Calculated properties

H-adatom-decorated Sn_W in isolated 1L 2H-WS$_2$ | HSE06 (remark: the same atoms are lower as another defect; such sites, shapes and spins missed their lab check) | separation between the Sn atom and its closest neighbour, S, for q = -1: 2.43 angstrom | Bader charge on Sn (q = -1): 1.58 e | separation between the H atom and its closest neighbour, S, for q = -1: 1.35 angstrom | H atom height h relative to the outer atomic plane of the sheet at charge -1: 1.10 angstrom | Bader charge on H (q = -1): 0.01 e